Calculated properties

* hexagonal Bi2In2Sr(10-12) surface [#194]: r²SCAN+rVV10 surface energy 0.61 J m⁻²
* MnTaO4 [P2/c]: HSE06 hybrid DFT calculated minimum direct band gap 3.13 eV
* alpha-MoMnO4 [#12]: HSE06 hybrid DFT calculated electronic band gap 3.34 eV
* orthorhombic Cu3Zr [#59]: r2SCAN meta-GGA density 8.25 g/cm^3, ΔE vs. competing phases 45 meV atom⁻¹, cohesive energy of the solid 4.48 eV/atom, electronic density of states at the Fermi level N(EF) 0.57 per eV per atom
* chalcopyrite SnBeAs2: Boltzmann equation in r²SCAN fraction of the phonon thermal conductivity carried by interband tunneling at room temperature (r2SCAN BTE) 0.41 %, ratio of maximum to minimum directional lattice thermal conductivity at room temperature from the Boltzmann transport equation with the r2SCAN functional 1.11, r2SCAN BTE phonon thermal conductivity κph in the direction of poorest heat conduction at room temperature 24.04 W/(m·K), mean ratio of phonon line width to phonon frequency at room temperature (DFT-BTE, r2SCAN) 0.27 %, isotropic average of the lattice thermal conductivity tensor at room temperature (Boltzmann transport, r2SCAN meta-GGA) 25.80 W/(m·K)
* trigonal BiMg3Sb(0001) surface [#156]: r2SCAN meta-GGA surface energy 0.37 J m⁻²
* orthorhombic ZnAs: ensemble Monte Carlo (on r²SCAN's valleys corrected by HSE06) (remark: with couplings borrowed from higher states) (v_peak − vd(2E_peak))/v_peak for electrons 15 %, peak drift velocity vp of electrons 0.77 10⁷ cm/s, electric field to reach 90% of the maximum electron drift velocity 17 kV/cm, electron drift mobility in the field direction from Monte Carlo simulation 600 cm²/Vs, ensemble-averaged electron energy at a field strength of 20 kV/cm 0.113 eV, transient electron drift velocity averaged over the initial 50 nm at 20 kV/cm 0.77 10⁷ cm/s
* trigonal Nb2Mg4O9 [#165]: HSE06, of the electrons alone, at long wavelengths Δn 0.021, refractive index 1.906